First-principles data

According to RPBE, a Si dangling bond (backed by three Si, a model of the Pb1 centre) near the interface of SiO2 on Si(001), model 2 (1.1 Å into the Si from interface 2, total charge 0, reaction: Si• + H2O → Si-OH + H) (remark: one path at one site in one model; the released atom ends up bonded, not free; not checked against measurements) has an initial-state energy relative to the isolated neutral dangling bond and gas-phase H2O of 0.66 eV, an apparent reaction barrier measured from the isolated neutral dangling bond and gaseous H2O of 1.33 eV and an energy of the final state with respect to the neutral dangling bond plus free H2O of 0.77 eV.